Computed values

BaSrZrMnO6 in F-43m, cubic, up-up-down magnetic order by DFT-LDA -> net spin moment 0.10 μ_B/atom
Ir2Sn2SeS in Pc, -2.4% biaxial strain in the (010) plane by r2SCAN meta-GGA -> calculated E_gap 0.66 eV
CsK2TlCl4 in P2/m, +1.5% biaxial strain in the (010) plane by DFT-LDA -> harmonic average of the effective mass of holes over crystal directions 1.410 mₑ, E_strain 1.210 meV atom⁻¹, mean biaxial stress (tension positive) 0.542 GPa
ordered Mg0.8Zn0.2S in R3m, rhombohedral, under uniaxial strain of +0.75% in the [11-20] direction by r2SCAN meta-GGA -> cell volume per atom 22.0 A^3/atom
manganese mercury telluride MnHgTe2 in R-3m, rhombohedral, all spins aligned parallel by SCAN+rVV10 -> net spin moment 0.80 μ_B/atom
Ba4CuAgAu2O8 in I4/mmm by PBEsol+DMFT -> largest long-lived d-shell local moment in the paramagnetic state 0.089 Bohr magnetons, largest instantaneous d-shell moment m_inst 0.794 Bohr magnetons, m*/m_band 1.015
MnPt3Ni4 intermetallic in P4/mmm, tetragonal, ε_biax = +1% in the (001) plane by r2SCAN meta-GGA (remark: not the ground state) -> calculated E_gap 0.00 eV
rubidium scandium sulfide RbScS2 in P6_3/mmc, hexagonal, keeping the CsScS2 lattice by WC -> CBM effective mass 0.72 mₑ
CoNiAu2Sn8 intermetallic in Pmmm, orthorhombic by MACE-MPA-0 (machine-learned potential) -> energy per atom referenced to the I4/mmm atomic arrangement -0.099 meV atom⁻¹
ZnPdAg3 intermetallic in Cm, monoclinic by r2SCAN meta-GGA -> ΔE_f -0.10 eV per atom
ordered Hg0.5Zn0.5S0.5Se0.5 in P2/m, monoclinic by r2SCAN meta-GGA -> ΔE_f -0.28 eV per atom
alpha-SnS in Pnma, orthorhombic, ε_biax = -0.8% in the (001) plane by r2SCAN meta-GGA -> CBM effective mass 0.29 mₑ [measured: unstrained SnS (Pnma): electron mass = 0.45 m_e (density-of-states, approximate)]
Ti2Si5C5Sn2 in R3m by DFT (PBEsol) -> average DOS within approximately ±0.4 eV of the Fermi level 0.452 states/eV per atom, spin polarisation near the Fermi level 5.11 %, largest local spin magnetic moment μ_spin 0.190 Bohr magnetons
Al2B2PAs3 in Cm by PET-OMat-S (machine-learned potential) (remark: without LO-TO splitting) -> ω_max(Γ) 629 cm-1
LaCuO3 in Pm-3m, at 16 GPa by r2SCAN+SOC -> average DOS within approximately ±0.2 eV of the Fermi level 0.203 states/eV per atom
magnesium oxide MgO10 in P4/mmm, tetragonal by r2SCAN+D3(BJ) (remark: without LO-TO splitting) -> ω_max(Γ) 1542 cm-1